At the harmonic transition-state theory on rev-vdW-DF2 level, MoCl5_ads + AlH3_ads → AlH3Cl_ads + MoCl4_ads over Mo(110) (remark: this method missed its lab check on barriers; only an estimate, as no saddle converged) shows a common logarithm of the rate constant of the forward reaction in s⁻¹ per site, at 200 °C and unit coverages of 7.4, a common logarithm of the rate constant of the forward reaction in s⁻¹ per site, at 300 °C and unit coverages of 8.3 and a common logarithm of the rate constant of the forward reaction in s⁻¹ per site, at 400 °C and unit coverages of 9.0.

At the DFT (PBEsol) level, interstitial F in a stack of orthorhombic Hf0.5Zr0.5O2 between TiN(111) electrodes with 5.6 more O per nm² (d = 2.4 Å from the electrode's outermost plane, interface 1, 6.3×10¹³ cm^-2) (remark: one site in one model) shows a defect-to-electrode electron transfer (Bader charge analysis) of -0.33 and a net Bader charge of the F atom of -0.78 e.

At the rev-vdW-DF2 level, Ru(cymene)(chd) adsorbed on Ru(0001) precovered with 5.7 NH per nm² (1.59 nm² cell, chd: 1,3-cyclohexadiene, cymene: p-cymene) (remark: this method missed its lab check on clean surfaces; it binds differently on the clean surface) shows a coverage-induced change in adsorption energy from the clean surface (positive if weaker) of 0.72 eV.

At the scalar-relativistic MP2 level, a single gas-phase pair of neutral N and Nb atoms (most stable electronic state found within the spin-unrestricted approach) (remark: unlike r2SCAN's) shows a number of unpaired electrons (nα − nβ) at r = 0.9 Å of 2 and a number of unpaired electrons (nα − nβ) at r = 1 Å of 2.

According to transition-state theory on r²SCAN+rVV10, the reaction SiH4 → SiH3* + H* on Ge(100)-(2×1), with one H on each dimer atom (1.28 nm² cell, gas at 10 Pa) (remark: this method missed its lab check on sticking probabilities; the product can fall back, so it assumes a further step that takes 1 s; with estimated vibrations) has a log10 of the net turnover frequency in s⁻¹ at 150 °C, neglecting competing reactions of -18.3, a log10 of the net turnover frequency in s⁻¹ at 250 °C, neglecting competing reactions of -14.2, a log10 of the net turnover frequency in s⁻¹ at 350 °C, neglecting competing reactions of -11.4 and a log10 of the net turnover frequency in s⁻¹ at 450 °C, neglecting competing reactions of -9.9.

According to transition-state theory on PBE0-D3(BJ), the gas-phase reaction P(NEt2)3 → P(NHEt)(NEt2)2 + C2H4 (remark: not checked against measurements) has a log10 of the HPL rate constant k∞ in s⁻¹ at 200 °C of -18.1, a log10 of the HPL rate constant k∞ in s⁻¹ at 300 °C of -12.5 and a log10 of the HPL rate constant k∞ in s⁻¹ at 400 °C of -8.7.

According to DFT (PBEsol), the strontium silver silicide SrAg2Si2 in I4/mmm (remark: not checked against measurements) has a ballistic conductance per unit area across the (001) plane of 0.547 ×10¹⁵ S/m², a ballistic conductance per unit area across the (100) plane of 0.465 ×10¹⁵ S/m², a ballistic conductance per unit area across the (110) plane of 0.464 ×10¹⁵ S/m², a ballistic conductance per unit area across the (101) plane of 0.480 ×10¹⁵ S/m², a ballistic conductance per unit area across the (111) plane of 0.468 ×10¹⁵ S/m² and an orientation-averaged ballistic conductance per unit area of 0.496 ×10¹⁵ S/m².

According to r²SCAN-D4//PBE0-D3(BJ), the gas-phase reaction Al(N(CH3)2)2(dmap) → Al(CH3NCH2CH(CH3)O)(N(CH3)2)2 + CH3 (dmap: 1-dimethylamino-2-propoxide) (remark: not checked against measurements) has a reaction enthalpy at 298 K of 252.9 kJ mol⁻¹.

According to PBE0-D3(BJ), the gas-phase reaction SnCl2(OH2) → SnCl2 + H2O has a length of the Sn-O bond to the dissociating ligand before dissociation of 2.382 Å, a summed Wiberg-Mayer bond order to the departing ligand of 0.30, a reciprocal of the compliance constant of the bond that breaks of 50 N/m, an atoms-in-molecules (AIM) charge on the leaving ligand in the reactant of 0.04 e and an electronic dissociation energy to unrelaxed fragments of 75 kJ mol⁻¹.

According to r2SCAN meta-GGA, an In atom (neighbours O at 2.06, 2.11, 2.20, 2.23 and 2.43 Å; nearest metal Ga at 3.08 Å; 2.0 Å from the defect) at an O vacancy (charge +1; the missing O was bonded to 2 In and 1 Ga; nearest metals In at 1.9 Å, In at 2.0 Å, Ga at 2.3 Å, Ga at 3.6 Å and Ga at 3.6 Å) in amorphous In-Ga oxide (In:Ga = 1:1) (remark: a learned potential made the glass; this form is never the stable one in HSE06) has a local s spin magnetization inside the PAW sphere of 0.032 electrons, a p-orbital spin population in the atom's PAW sphere of 0.031 electrons and a spin-up minus spin-down d occupation in the atom's PAW sphere of 0.008 electrons.

According to r2SCAN meta-GGA, an O atom (bonded to 2 In and 1 Ga; 3.01 Å from the defect) at an O vacancy holding one H (charge +1; as H on metal; the missing O was bonded to 1 In and 2 Ga; nearest metals Zn at 2.0 Å, In at 2.3 Å, Ga at 2.7 Å, Ga at 3.1 Å and Ga at 3.4 Å) in amorphous In-Ga-Zn-O (In:Ga:Zn = 1:4:1) (remark: not checked against measurements; a learned potential made the glass; includes a lasting rearrangement of the glass; without the cell's charged background, about 0.2 eV higher per unit of positive charge; with the core hole its sign may differ) has an initial-state ΔBE(O 1s) vs. the O mean in the defect-free film of -0.01 eV and a ΔEB(O 1s, initial state) with respect to the same site in the defect-free cell of -0.09 eV.

At the r2SCAN meta-GGA level, C incorporated on the Al sublattice next to Zn incorporated on the Al sublattice in sapphire (Al2O3) (charge state 0) (remark: such values missed their lab check) shows an O 1s EB(defective) − EB(pristine) in the initial-state picture for an atom 2.8 Å from the defect centre of -1.18 eV, an O 1s EB(defective) − EB(pristine) in the initial-state picture for an atom 2.9 Å from the defect centre of 0.29 eV, an O 1s EB(defective) − EB(pristine) in the initial-state picture for an atom 3.1 Å from the defect centre of -0.25 eV, an initial-state ΔBE(O 1s) w.r.t. perfect crystal (one atom at r = 3.4 Å from defect center, 3rd highest value of 3 site types at this r) of -1.18 eV, an O 1s BE(defective) − BE(pristine), initial state only, single atom, 2nd highest value of 3 kinds of site at 3.4 Å from the defect centre of -0.46 eV and an oxygen 1s initial-state core-level shift (CLS) in binding energy with respect to the pristine crystal, for the one atom with the highest value among 3 inequivalent types 3.4 Å from the center of the defect of 0.22 eV.